gas-phase dissociative ionization e⁻ + SnMeF3 → SnMeF2 + F⁺ + 2 e⁻ by B2GP-PLYP-D3(BJ)//ωB97X-D3(BJ) (remark: not checked against measurements) => thermochemical reaction threshold ΔE(0 K) 22.20 eV
the reaction PF* → F* + P* on Ru(0001) by rev-vdW-DF2 (remark: this method missed its lab check) => energy barrier for the surface reaction from the adsorbed initial state 0.87 eV
VN (vanadium nitride) (P-6m2, #187), H at a vacancy trap on the N sublattice, H coordinated by 6 V and 8 N by PBEsol on rescaled r2SCAN geometries (remark: not checked against measurements) => binding energy E_b between the vacancy and the H interstitial (zero-point vibrations omitted, positive if binding is favourable) 0.94 eV, E_b(H–vacancy) for interstitial H (positive = bound, incl. r²SCAN ZPE) 1.07 eV
cyclo[CH(SiI2)CHCHCHCH]* → cyclo[CH(SiI)CHCHCHCH]* + I* on Co/Si-terminated CoSi(100) by harmonic transition-state theory on optB88-vdW//rev-vdW-DF2 (remark: the same calculation in rev-vdW-DF2 missed its lab check on barriers) => log10(k_rev/s⁻¹) at 300 °C, per site at unit coverages 8.8
benzotriazole adsorbed on W(110), with half a layer of O in threefold hollows (2×1), adsorbed as the whole molecule, 0.88 per square nanometre by rev-vdW-DF2 (remark: not checked against measurements) => ΔE_ads (negative means binding) -2.06 eV
am-HfO2 with 6.7 F per nm² of surface, etch step *HfF5 + *O + HF(g) + HF(g) → *HfF5-F + *O-H + HF(g) (HF splitting its H-F bond over HfF5 and O, with a second HF as the proton's relay), at a site where one Hf atom starts bonded to F at 1.89, F at 2.06, F at 2.09, F at 2.15, F at 2.16, O at 1.96 Å, 1.19 nm² cell by HSE06-D3(BJ)//r2SCAN+rVV10 (remark: not checked against measurements; a better way to the gas may need less; one patch of a glass that a learned potential made; one site of one small amorphous model; the barrier may be largely the molecule's release from another site; the surface is metastable, as it has a lower form) => effective barrier including desorption, defined as the largest rise from any state to a later state 0.96 eV
c-silicon, Sn-H pair (Sn_{Si}–H_{i}), in the q = +1 charge state by DFT (r2SCAN) (remark: such values missed their lab check; one k-point can split like atoms by about 0.3 eV; the frozen core may make Si's shifts 10 to 20% too large) => Si 2p binding energy shift relative to defect-free bulk in the initial-state approximation (single atom 2.4 Å from the defect centre) 0.75 eV, Si 2p ΔBE (initial state, defective minus perfect crystal, 2-atom average at 2.7 Å from the defect center) 0.33 eV, Si 2p binding energy shift relative to defect-free bulk in the initial-state approximation (single atom 3.0 Å from the defect centre) 0.39 eV, Si 2p binding energy shift relative to defect-free bulk in the initial-state approximation (single atom 3.5 Å from the defect centre) 0.32 eV, initial-state Si 2p core-level binding energy shift relative to the pristine crystal, averaged over 2 atoms at 3.7 Å from the defect center (lower value of 2 inequivalent site types at that distance) 0.31 eV, initial-state Si 2p core-level binding energy shift relative to the pristine crystal, averaged over 2 atoms at 3.7 Å from the defect center (higher value of 2 inequivalent site types at that distance) 0.37 eV
gaseous GeFI3, name: fluorotriiodogermane by binary-encounter-Bethe (BEB) theory on Hartree-Fock orbitals with an ωB97M-V threshold (remark: not checked against measurements) => total ionisation cross section σ_ion for 70 eV electrons 17.8 Å², total ionisation cross section σ_ion for 100 eV electrons 16.5 Å², total ionisation cross section σ_ion for 200 eV electrons 12.3 Å², total ionisation cross section σ_ion for 500 eV electrons 6.94 Å², total ionisation cross section σ_ion for 1000 eV electrons 4.13 Å²
isolated neutral Mn–Co diatomic system, energetically lowest electronic state obtained by scalar-relativistic r2SCAN => HOMO energy at 2 Å -3.72 eV
solid C2H4Cl6Ge2 (SMILES [Cl][Ge]([Cl])([Cl])[CH2][CH2][Ge]([Cl])([Cl])[Cl]), molecular crystal, space group P21/c, 2 formula units per primitive cell, hypothetical packing copied from the Si analogue by r2SCAN+rVV10//rev-vdW-DF2 (remark: the same calculation in rev-vdW-DF2 missed its lab check on differences between like compounds; melting and decomposition are ignored) => base-10 logarithm of the vapor pressure in Pa at 0 °C -1.2, base-10 logarithm of the vapor pressure in Pa at 25 °C 0.3, base-10 logarithm of the vapor pressure in Pa at 50 °C 1.5, base-10 logarithm of the vapor pressure in Pa at 100 °C 3.4, temperature giving 1 Torr saturation vapor pressure over the solid 339 K
Al(Me-amd)I2* on mixed Al/Ni-terminated NiAl(110), Me-amd: N,N'-dimethylacetamidinate by r2SCAN+rVV10//rev-vdW-DF2 (remark: the same calculation in rev-vdW-DF2 missed its lab check; some starts fell apart, so it may be short-lived) => binding energy to the surface (negative if bound) -1.91 eV, formation energy with Al(s), CH4(g), NH3(g), HI(g) and H2(g) as reference species -0.29 eV
C (carbon) (Fd-3m, #227), H-H pair (H_{i}–H_{i}), charge 0, C3v symmetry, local vibrational mode: the 3rd highest of 3, a bend or wag of H across its bond to C, 2-fold degenerate by DFT (r2SCAN) => modal KE fraction on the defect H with the smaller d_min(H–C) 0.92
amorphous In-Zn oxide (In:Zn = 1:3), O atom (neighbours Zn at 1.94 Å (which has 4 O), Zn at 2.00 Å (4 O), In at 2.12 Å (6 O), In at 2.15 Å (6 O)), defect-free, quenched sample 4 by HSE06 ΔSCF on r2SCAN geometries (remark: not checked against measurements; a learned potential made the glass) => core-electron binding energy shift ΔCEBE of O 1s from the O mean in the defect-free film 0.20 eV
chlorine-covered germanium (111) surface, reaction SiH4(g) + Cl* → H* + SiH3Cl(g) (exchange with a surface group; the two bonds swap partners) at a surface Ge atom, 1.25 nm² supercell by r2SCAN+rVV10 => ZPE contribution to the surface reaction barrier E_a, referenced to the adsorbed reactant -0.01 eV, difference in zero-point energy between the transition state and the separated reactants 0.01 eV, ΔZPE_ads before reaction 0.03 eV, change in the reaction energy on including ZPE, for separated reactants going to separated products 0.03 eV
interstitial O in non-crystalline In-Ga oxide of metal ratio In:Ga = 3:1, where, in charge state 0, a peroxide bond joins an O lying 2.11 and 2.13 Å from two In atoms to an O lying 2.12 Å from In and 2.14 Å from Ga by DFT (r2SCAN) (remark: a learned potential made the glass; not checked against measurements, and a related check on crystals missed; a single hole may be bound too weakly; one site in one model; includes a lasting rearrangement of the glass) => (0/−) defect level below the bottom of the conduction band 0.49 eV, (0/−) defect level above the top of the valence band 0.80 eV
gas-phase reaction IrHF2 → IrF + HF by transition-state theory on ωB97M-V//PBE0-D3(BJ) (remark: not checked against measurements; the saddle lies below the separated products; unsure, as CCSD(T) disagrees; spin-orbit coupling is treated only roughly) => log10 of the high-pressure-limit rate constant in s⁻¹ at 200 °C -5.5, log10 of the high-pressure-limit rate constant in s⁻¹ at 300 °C -1.7, log10 of the high-pressure-limit rate constant in s⁻¹ at 400 °C 1.0
amorphous InGaZnO4, O atom (bonded to 1 Ga and 3 Zn at 1.87 to 2.15 Å), defect-free, quenched sample 2 by LAK on r2SCAN geometries (remark: such values missed their lab check; a learned potential made the glass) => ¹⁷O quadrupolar coupling constant C_Q 2.49 MHz
Cu (copper) (Fm-3m, #225), Hf substitutional by PBEsol on r2SCAN geometries (remark: not checked against measurements) => heat of solution of Hf from bulk hafnium 0.30 eV
amorphous SiO2 with 4.1 F per nm², etch step (*O)2SiF2 + Cl(g) → (*O)SiClF2 + *O• (Cl• breaking the Si-O back bond, from the Si side; once the site has reacted with 1 HF), at a site where one Si atom starts bonded to F at 1.56, F at 1.57, O at 1.60, O at 1.60 Å, 1.45 nm² cell by rev-vdW-DF2//r2SCAN+rVV10 (remark: not checked against measurements; one patch of a glass that a learned potential made; one site of one small amorphous model; the surface is metastable, as it has a lower form; without the halogen atom's spin-orbit coupling) => adsorption energy of the unreacted molecule (negative = exothermic) -0.26 eV, E(product) − E(separated reactants) 0.88 eV, ΔE_rxn (separated reactants → product, most favourable site found) 0.91 eV
zincblende cadmium sulfide, interstitial As atom by DFT (r2SCAN) (remark: the spin is unsure; a lower state may be missing; the guest may have taken a host atom's site) => number of unpaired electrons (q = +3) 0.0, number of unpaired electrons (q = -1) 0.0
the gas-phase reaction MoH2Cp2 + Si(OH)(OSiH3)3 → MoHCp2(OH) + SiH(OSiH3)3, second reactant: a molecular model of a lone silanol; surface modeled: silica by ωB97M-V//ωB97X-D3(BJ) => κ_Eck at 100 °C for the highest-lying TS 1.1, κ_Eck at 200 °C for the highest-lying TS 1.1, κ_Eck at 300 °C for the highest-lying TS 1, κ_Eck at 400 °C for the highest-lying TS 1
NO3⁻ binding to [Fe(NO3)2(H2O)4]⁺ in water to give [Fe(NO3)3(H2O)2] with release of 2 H2O, ligand, in any protonation state: nitrate by PBE0-D3(BJ)/SMD//B3LYP-D4 with 12 explicit outer waters (remark: the same calculation in ωB97M-V/SMD missed its lab check; the method's mean absolute error on like measurements is 2.2 log units) => log K for binding at 25 °C 2.4
the gas-phase dissociation LaBr⁻ → La + Br⁻ by ωB97M-V//ωB97X-D3(BJ) (remark: not checked against measurements; includes a large, rough spin-orbit shift; an atom's spin-orbit lowering may be too small) => energy of dissociation at 0 K 2.08 eV
the reaction (Cp)* → cyclo[CCHCHCHCH]* + H* on Ni/Si-terminated NiSi(111) precovered with 13.0 Si per nm², 1.16 nm² cell by RPBE//rev-vdW-DF2 (remark: not checked against measurements) => reaction energy at infinite separation of the adsorbed species -0.19 eV